DFT results

Compound & Symmetry & Method & Result \\
\hline
AlS & C2/m & r²SCAN+rVV10 & hole DOS effective mass 1.5 m0; N_V (300 K) 4.6e+19 cm⁻³; VB1–VB2 splitting 1.50 eV \\
C₆H₆CdN₁₀O₂S & P-1 & r²SCAN+rVV10 & hole DOS effective mass 8.8 m0; N_V (300 K) 6.6e+20 cm⁻³; VB1–VB2 splitting 0.01 eV \\
CaBiBS₄ & C2/m & r²SCAN+rVV10 & hole DOS effective mass 1.7 m0; N_V (300 K) 5.6e+19 cm⁻³; VB1–VB2 splitting 0.23 eV \\
CH3NH3SnBr3 & Pm & r²SCAN+rVV10 & hole DOS effective mass 0.12 m0; N_V (300 K) 1e+18 cm⁻³; VB1–VB2 splitting 2.45 eV \\
PdSnS₄ & P2/m & r²SCAN+rVV10 & hole DOS effective mass 1.5 m0; N_V (300 K) 4.5e+19 cm⁻³; VB1–VB2 splitting 0.37 eV \\
C₁₂H₈N₂O₄Zn & Fdd2 & r²SCAN+rVV10 & hole DOS effective mass 8.4 m0; N_V (300 K) 6.1e+20 cm⁻³; VB1–VB2 splitting 0.00 eV \\
Hg(BF₄)Cl & C2/m & r²SCAN+rVV10 & hole DOS effective mass 5.4 m0; N_V (300 K) 3.2e+20 cm⁻³; VB1–VB2 splitting 0.18 eV \\
Cu₃(SeO₃)₂Cl₂ & C2/m & r²SCAN+rVV10 & hole DOS effective mass 7.2 m0; N_V (300 K) 4.8e+20 cm⁻³; E(VB) − E(VB−1) in the spin channel of the valence-band maximum 0.01 eV \\
C₈H₇EuO₉S & P-1 & r²SCAN+rVV10 & hole DOS effective mass 11 m0; N_V (300 K) 9.1e+20 cm⁻³; E(VB) − E(VB−1) in the spin channel of the valence-band maximum 0.00 eV; separation of the valence-band edges of the two spin channels 0.09 eV \\
Au2(SeO3)2(SeO4) & Cmc21 & r²SCAN+rVV10 & hole DOS effective mass 5.1 m0; N_V (300 K) 2.9e+20 cm⁻³; VB1–VB2 splitting 0.00 eV \\
SnH₅C₂PO₃ & Cc & r²SCAN+rVV10 & hole DOS effective mass 9.2 m0; N_V (300 K) 7e+20 cm⁻³; VB1–VB2 splitting 0.00 eV \\
beta-plumbous oxide & - & r²SCAN+rVV10 & hole DOS effective mass 8.3 m0; N_V (300 K) 6e+20 cm⁻³; VB1–VB2 splitting 0.06 eV \\
Ag2NpI8 & C2/m & r²SCAN+rVV10 & hole DOS effective mass 3.2 m0; N_V (300 K) 1.4e+20 cm⁻³; E(VB) − E(VB−1) in the spin channel of the valence-band maximum 0.00 eV \\
C₂H₃O₇PU & P2₁/c & r²SCAN+rVV10 & hole DOS effective mass 22 m0; N_V (300 K) 2.6e+21 cm⁻³; VB1–VB2 splitting 0.00 eV \\
MgMoTeO₆ (magnesium tellurite molybdate) & P2₁2₁2 & r²SCAN+rVV10 & hole DOS effective mass 11 m0; N_V (300 K) 9.6e+20 cm⁻³; VB1–VB2 splitting 0.00 eV \\
Bi₅O₇F & P-1 & r²SCAN+rVV10 & hole DOS effective mass 4.2 m0; N_V (300 K) 2.1e+20 cm⁻³; VB1–VB2 splitting 0.02 eV \\
YAlS₃ & Ama2 & r²SCAN+rVV10 & hole DOS effective mass 3.9 m0; N_V (300 K) 1.9e+20 cm⁻³; VB1–VB2 splitting 0.10 eV \\
Hg₃HfS₂Cl₆ & P2₁/c & r²SCAN+rVV10 & hole DOS effective mass 4.6 m0; N_V (300 K) 2.5e+20 cm⁻³; VB1–VB2 splitting 0.00 eV \\
CaB₅O₈(OH)·H₂O & P2₁/c & r²SCAN+rVV10 & hole DOS effective mass 5.9 m0; N_V (300 K) 3.6e+20 cm⁻³; VB1–VB2 splitting 0.00 eV \\
NaMg₂(SO₃)₂(OH)·H₂O & P-1 & r²SCAN+rVV10 & hole DOS effective mass 6.2 m0; N_V (300 K) 3.9e+20 cm⁻³; VB1–VB2 splitting 0.32 eV \\
PoSeS & P21/m & r²SCAN+rVV10 & hole DOS effective mass 1.2 m0; N_V (300 K) 3.5e+19 cm⁻³; VB1–VB2 splitting 0.05 eV \\
MgWO4 & C2/c & r²SCAN+rVV10 & hole DOS effective mass 4.9 m0; N_V (300 K) 2.7e+20 cm⁻³; VB1–VB2 splitting 0.00 eV \\
GeSeS & Pmm2 & r²SCAN+rVV10 & hole DOS effective mass 2.4 m0; N_V (300 K) 9.1e+19 cm⁻³; VB1–VB2 splitting 1.77 eV \\
Au(SeO₃)Cl & P-1 & r²SCAN+rVV10 & hole DOS effective mass 8.1 m0; N_V (300 K) 5.8e+20 cm⁻³; VB1–VB2 splitting 0.00 eV \\
Tl₂O₂BrCl & Pmm2 & r²SCAN+rVV10 & hole DOS effective mass 7.1 m0; N_V (300 K) 4.7e+20 cm⁻³; VB1–VB2 splitting 0.00 eV \\
PaAt₄ & C2/m & r²SCAN+rVV10 & hole DOS effective mass 13 m0; N_V (300 K) 1.2e+21 cm⁻³; E(VB) − E(VB−1) in the spin channel of the valence-band maximum 0.01 eV \\
WO(P2O7) & C2/m & r²SCAN+rVV10 & hole DOS effective mass 13 m0; N_V (300 K) 1.2e+21 cm⁻³; VB1–VB2 splitting 0.26 eV \\
Hg₃(SeO₄)(TeO₃)₂ & P2₁ & r²SCAN+rVV10 & hole DOS effective mass 4.4 m0; N_V (300 K) 2.3e+20 cm⁻³; VB1–VB2 splitting 0.01 eV \\
BSe (boron monoselenide) & Fmm2 & r²SCAN+rVV10 & hole DOS effective mass 1.1 m0; N_V (300 K) 3.1e+19 cm⁻³; VB1–VB2 splitting 0.51 eV \\
PaIBr & C2/m & r²SCAN+rVV10 & hole DOS effective mass 4.7 m0; N_V (300 K) 2.6e+20 cm⁻³; E(VB) − E(VB−1) in the spin channel of the valence-band maximum 0.00 eV \\
Li2Sn(OH)6·2H2O & P21/c & r²SCAN+rVV10 & hole DOS effective mass 11 m0; N_V (300 K) 9.6e+20 cm⁻³; VB1–VB2 splitting 0.00 eV \\
NdI₂Br & C2/m & r²SCAN+rVV10 & hole DOS effective mass 1.5 m0; N_V (300 K) 4.5e+19 cm⁻³; VB1–VB2 splitting 0.27 eV \\